Simulation summary

crystal	space group	method	result
Pd3Cu3Au2	Cmmm, orthorhombic	r²SCAN	mean bond length at the Au site for 12-fold coordination 2.734 Å
Cu4Au4In	Cm, monoclinic	PBEsol	mean bond length at the Au site for 12-fold coordination 2.797 Å; mean bond length at the Cu site for 12-fold coordination 2.757 Å
Ag12InAu3	Fmm2, orthorhombic	r²SCAN	mean bond length at the Au site for 12-fold coordination 2.914 Å
Pt6Ag3AuCu4	P1, triclinic	r²SCAN	mean bond length at the Au site for 12-fold coordination 2.788 Å
Pd8Ag5Au	C2/m, monoclinic	r²SCAN	mean bond length at the Au site for 12-fold coordination 2.828 Å; mean bond length at the Ag site for 12-fold coordination 2.826 Å
PtPd4AgAu3	Imm2	r²SCAN	mean bond length at the Au site for 12-fold coordination 2.843 Å
TiRh2Au6	Immm, orthorhombic	r²SCAN	mean bond length at the Au site for 12-fold coordination 2.861 Å
PdAu5InSb	Amm2, orthorhombic	PBEsol	mean bond length at the Au site for 12-fold coordination 2.939 Å
Pd5AuInSb	Amm2, orthorhombic	PBEsol	mean bond length at the Au site for 12-fold coordination 2.847 Å